{"formula": "potassium germyl", "sg": "R3m, no. 160", "xc": "HSE06 hybrid DFT", "electron effective mass [m0]": 0.58}
{"formula": "NbOsAs", "sg": "F-43m", "xc": "HSE12", "remark": "without LO-TO splitting", "top zone-centre optical mode [cm-1]": 229}
{"formula": "S6SnTaZr", "sg": "P3m1, no. 156", "case": "pressure: 3 GPa", "xc": "r²SCAN+D3(BJ)", "length of lattice vector a [Å]": 3.526, "c lattice constant [Å]": 16.86, "D_calc [g/cm³]": 5.334, "average nearest-neighbor distance ⟨dNN⟩ [Å]": 2.514, "distance from tantalum to the closest atom in its first coordination shell [Å]": 2.490, "largest Ta–ligand distance in the first coordination shell [Å]": 2.490}
{"formula": "TiPtSTe3", "sg": "Pm", "xc": "r²SCAN+D3(BJ)", "distance from titanium to the closest atom in its first coordination shell [Å]": 2.387, "largest Ti–ligand distance in the first coordination shell [Å]": 2.853}
{"formula": "TiMoS4", "sg": "R3m", "case": "-2.4% uniaxial strain along [1-100]", "xc": "rVV10", "average volume per atom [A^3/atom]": 18.7}
{"formula": "MgB2GeO6", "sg": "R-3", "case": "+4.5% biaxial strain in the (11-20) plane", "xc": "HSE06 hybrid DFT", "theoretical bandgap energy [eV]": 6.01}
{"formula": "ordered Mg0.75Zn0.25Se", "sg": "R-3m, no. 166", "xc": "r²SCAN+D3(BJ)", "formation energy per atom [eV atom⁻¹]": -1.24}
{"formula": "Cu2MgO2S2Sr2", "sg": "I4/mmm, no. 139", "xc": "AM05", "remark": "doubtful", "hole effective mass (harmonic mean over directions) [m0]": 0.754}
{"formula": "AsGaIn2P2", "sg": "C2, no. 5", "xc": "r²SCAN+D3(BJ)-ATM", "remark": "doubtful: it includes the strain energy of another functional's geometry", "formation energy per atom [eV atom⁻¹]": -0.39}
{"formula": "BaBr3H3O3Sr2", "sg": "R3, no. 146", "xc": "DFT (PBEsol)", "relative permittivity εr (electronic contribution, averaged over directions)": 3.289, "n_avg (long-wavelength limit, mean over directions)": 1.814, "double refraction (ne − no)": -0.048}
{"formula": "CdO4Sn3", "sg": "Amm2, no. 38", "case": "(001)-plane biaxial strain: +1%", "xc": "v2-sregTM", "near-Fermi-level density of states (DOS, window half-width ≈ 0.2 eV) [states/eV per atom]": 0.045}
{"formula": "Ti4TaWAl6", "sg": "C2/m", "xc": "HSE12s+SOC", "near-Fermi-level density of states (DOS, window half-width ≈ 0.4 eV) [states/eV per atom]": 0.505, "Ti2TaAl3–Ti2WAl3 mixing energy (Cmmm endmembers as reference) [meV/atom]": 7.411}
{"formula": "AuF6Lu", "sg": "R-3, no. 148", "case": "in the unit cell of YAuF6", "xc": "DFT (PBEsol)", "remark": "doubtful", "near-Fermi-level density of states (DOS, window half-width ≈ 0.2 eV) [states/eV per atom]": 0.757}
{"formula": "cadmium germanium phosphide chalcopyrite", "xc": "DFT-LDA", "formation energy per atom [eV atom⁻¹]": -0.10, "experiment": "formation enthalpy = -97.2 kJ/mol, or -0.252 eV/atom"}
{"formula": "BeZnS2", "sg": "P-4m2", "xc": "DFT (PBEsol)", "hole effective mass (harmonic mean over directions) [m0]": 0.433, "Voigt–Reuss–Hill shear modulus [GPa]": 46.57, "E_Hill [GPa]": 118.7, "energy relative to the I-42d phase [meV/atom]": 19.18, "polycrystalline Poisson's ratio ν (Hill average)": 0.275}
{"formula": "RbHg2InSe4", "sg": "I222", "xc": "HSE06 hybrid DFT", "theoretical bandgap energy [eV]": 2.37}
{"formula": "In2SiTe4Zn", "sg": "I-42m, no. 121", "xc": "vdW-DF-cx", "highest Gamma-point phonon wavenumber of the calculated cell [cm-1]": 324.4}
{"formula": "ordered PbZnS1.5Te0.5", "sg": "Pm, no. 6", "xc": "r2SCAN meta-GGA", "lowest optical phonon frequency at Γ (imaginary shown as negative) [cm-1]": 40.27}
{"formula": "ordered YSc0.5In0.5N2", "sg": "Cmmm, no. 65", "case": "+2.4% equibiaxial strain in (001), other strain components zero", "xc": "DFT (PBEsol)", "strain energy Es [meV/atom]": 19.34, "average in-plane normal stress (+ tensile, − compressive) [GPa]": 9.291}
{"formula": "Ca3Cd2Pt4Y", "sg": "C2, no. 5", "xc": "PET-OMAD-S (machine-learned potential)", "average volume per atom [A^3/atom]": 21.5}
{"formula": "CaPd2Zn2", "sg": "I4/mmm, no. 139", "xc": "HSE12", "theoretical bandgap energy [eV]": 0.00}
{"formula": "CsH6LuRu", "sg": "F-43m, no. 216", "xc": "DFT-LDA", "hole effective mass (harmonic mean over directions) [m0]": 2.990}
{"formula": "Ba2SrMn2O8", "sg": "R-3m", "xc": "PET-OMat-S (machine-learned potential)", "bulk modulus K [GPa]": 69}
{"formula": "Cu2GaSe4Y", "sg": "I-42m, no. 121", "xc": "r2SCAN meta-GGA", "formation energy per atom [eV atom⁻¹]": -0.89}
{"formula": "Co4PdPt3", "sg": "I4/mmm, no. 139", "xc": "DFT (PBEsol)", "average volume per atom [A^3/atom]": 12.9}
{"formula": "F3FrK2", "sg": "P-3m1, no. 164", "xc": "HSE06 hybrid DFT", "average volume per atom [A^3/atom]": 22.7}
{"formula": "hcp Li", "sg": "P63/mmc", "xc": "DFT (PBEsol)", "remark": "doubtful", "lowest optical phonon frequency at Γ (imaginary shown as negative) [cm-1]": 95.63}
{"formula": "BaCaGa4O8", "sg": "Imm2", "case": "at 5 GPa", "xc": "r2SCAN meta-GGA", "remark": "without LO-TO splitting", "top zone-centre optical mode [cm-1]": 802}
{"formula": "boron monosulfide", "sg": "Fmm2, no. 42", "xc": "SevenNet-0+D3(BJ) (machine-learned potential)", "average volume per atom [A^3/atom]": 14.0}
{"formula": "AuLiP2", "sg": "C2/m, no. 12", "xc": "r2SCAN meta-GGA", "electron effective mass [m0]": 0.21}
{"formula": "GaZn", "sg": "R-3m, no. 166", "xc": "DFT-LDA", "near-Fermi-level density of states (DOS, window half-width ≈ 0.2 eV) [states/eV per atom]": 0.263, "avg. Fermi velocity vF [10⁵ m/s]": 15.34}
{"formula": "CInNbTa", "sg": "P-3m1, no. 164", "xc": "MS-PBEl", "formation energy per atom [eV atom⁻¹]": -0.45}